Computed values

## Cu2HgSSe3Ti (Cm), shear strain of +4.5% between the [001] and [010] directions
LDA results
remark: doubtful: the gap is so narrow that the bands may be crossed or inverted
calculated direct band gap: 0.292 eV

## Ag3Al2GaLi3Sc3 (Imm2), biaxial ε∥ = -0.5%, (001) plane
r2SCAN results
strain energy: 0.292 meV atom⁻¹
average in-plane stress (σxx + σyy)/2 (tensile > 0): -0.563 GPa